Relaxed structures from a DFT study of InAlP2 (P-4m2) with Ge on 6.25% of the In sites (6.8×10²⁰ cm⁻³); ordered alloy, periodic array of neutral dopants, at the undoped r2SCAN lattice

They can include metastable forms, forms that only their symmetry keeps from distorting, and reference structures, such as a clean host or a free molecule. Many lattices were held, and may come from another functional.

A doped cell (16 Al, 1 Ge, 15 In and 32 P atoms, net moment 0.9 μB), relaxed in r2SCAN on the undoped crystal's lattice:
64
Lattice="0 0 -11.3876 8.0328 8.0328 5.6938 8.0328 -8.0328 -5.6938" pbc="T T T"
P 8.033 -6.102 -15.572
P 6.031 -4.031 -12.954
P 10.034 -4.031 -12.953
In 4.027 -4.027 -11.386
In 8.033 -4.019 -11.392
In 3.992 -0.001 -11.383
In 12.074 -0.001 -11.383
P 8.032 -6.022 -9.833
P 4.018 -2.011 -9.837
P 8.033 -2.009 -9.837
P 12.047 -2.011 -9.837
P 4.019 2.01 -9.836
P 8.032 2.009 -9.837
P 12.047 2.01 -9.837
Al 2.006 -1.996 -8.551
Al 14.06 -1.996 -8.551
Al 2.004 1.989 -8.554
Al 14.061 1.989 -8.555
Al 6.04 -6.029 -8.522
Al 10.025 -6.029 -8.523
Al 6.025 -2.007 -8.54
Al 10.04 -2.007 -8.539
Al 6.026 2.007 -8.538
Al 10.04 2.007 -8.539
P 6.023 -4.013 -7.24
P 10.043 -4.014 -7.24
P 2.009 -0.002 -7.242
P 6.024 0 -7.241
P 10.042 0 -7.241
P 14.056 -0.001 -7.243
P 6.022 4.014 -7.24
P 10.044 4.014 -7.24
In 4.008 -4.009 -5.691
In 8.033 -4.046 -5.694
In 0 0.001 -5.691
In 4.015 -0.001 -5.685
In 8.033 -0.004 -5.687
In 12.051 -0.001 -5.685
In 4.006 4.006 -5.692
In 8.033 4.035 -5.693
Ge 8.032 8.021 -5.689
P 8.033 6.084 -4.174
P 4.004 -2.003 -4.126
P 8.033 -2.027 -4.142
P 12.061 -2.003 -4.126
P 4.004 2.001 -4.126
P 8.033 2.019 -4.14
P 12.062 2.001 -4.125
Al 6.022 -2.013 -2.845
Al 10.043 -2.013 -2.845
Al 6.021 2.009 -2.844
Al 10.044 2.009 -2.844
P 6.03 4.027 -1.562
P 10.036 4.026 -1.562
P 1.938 -0.002 -1.509
P 6.01 -0.002 -1.548
P 10.056 -0.002 -1.549
P 14.127 -0.002 -1.509
In 8.033 0 -0.002
In 4.025 4.024 0.003
In 8.033 4.017 -0.004
P 8.032 6.024 1.553
Al 6.04 6.027 2.863
Al 10.025 6.027 2.863
